Q: What does PBEsol give for NaLi3Cu2As2 (sodium lithium copper arsenide) [Pm]?
A: The avg. distance from Na to its 15 NNs is 3.091 Å and the avg. distance from Li to its 15 NNs is 3.075 Å.